Simulation summary

We ran r2SCAN+rVV10 on InAgKBr$_{6}$ (space group No. 149) and found that its magnetic moment is 0.11 μB/atom.
When NiCoYP$_{2}$ (space group No. 119) is calculated with r²SCAN, the states at the Fermi level per eV per atom of its element (Y 4d) is 0.19, the states at the Fermi level per eV per atom of its element (Co 3d) is 0.79, the states at the Fermi level per eV per atom of its element (Ni 3d) is 0.48 and the states at the Fermi level per eV per atom of its element (P 3p) is 0.12.
When AgPtRh (space group No. 129) is calculated with r²SCAN, the states at Fermi level with spin-orbit coupling is 0.78 per eV per atom.
We ran r²SCAN on LaPb$_{2}$SbO$_{6}$ (space group No. 148) and found that its hole mass (in the ab plane) is 2.1 m_e and its hole mass (along c) is 1.0 m_e.
When Bi$_{2}$Cu$_{2}$CeLaSb$_{2}$ (space group No. 99) is calculated with r2SCAN+rVV10, the states at the Fermi level per eV per atom of its element (Bi 6p) is 0.33, the states at the Fermi level per eV per atom of its element (Sb 5s) is 0.005 and the states at the Fermi level per eV per atom of its element (Sb 5p) is 0.31.
When ZnTlRbI$_{4}$ (space group No. 11) is calculated with r2SCAN+rVV10, the calculated least direct gap with spin-orbit coupling is 2.93 eV.
When In$_{2}$CaSb (space group No. 119) is calculated with r2SCAN+rVV10, the calculated band gap is 0.00 eV.
When Co$_{2}$CaGeSi (space group No. 107) is calculated with r²SCAN (remark: metallic, and in good metals electrons carry most of the heat), the electronic thermal conductivity by Wiedemann Franz at 300 K is 58 W/(m K), the bulk over shear modulus is 1.39, the longitudinal sound speed is 6.27 km/s, the transverse sound speed is 3.80 km/s, the mean sound speed is 4.20 km/s, the Debye temperature is 503 K and the minimum lattice thermal conductivity is 1.3 W/(m K).
When PdBaF$_{5}$ (space group No. 15) is calculated with r²SCAN, the distance to the next valence band of its spin is 0.66 eV.
When RuNbY$_{2}$Si$_{2}$ (space group No. 115) is calculated with r²SCAN, the magnetic moment is 0.00 μB/atom.
When Pt$_{7}$Ge (space group No. 225) is calculated with r²SCAN, the electrons per atom (filled shells, Pt 5d) is 9.0, the band centre from the Fermi level (filled shells, Pt 5d) is -3.48 eV, the electrons per atom (filled shells, Ge 4s) is 1.6, the band centre from the Fermi level (filled shells, Ge 4s) is -8.73 eV, the electrons per atom (filled shells, Ge 4p) is 2.5 and the band centre from the Fermi level (filled shells, Ge 4p) is -5.54 eV.
When InZnIr$_{2}$ (space group No. 123) is calculated with r²SCAN, the colour CIELAB (L*) is 76, the colour CIELAB (a*) is -2, the colour CIELAB (b*) is 3 and the colour CIELAB (C*) is 4.